First-principles data

With DFT (LDA), we obtain for YSc₂AlInN₅ [Cm] a harmonic mean of the directional hole effective masses of 0.635 m_0.

Calculations on Rb₂SeBr₄ [I4/mmm] with DFT-PBEsol (remark: doubtful) yield a harmonic mean of the directional hole effective masses of 4.591 m_0.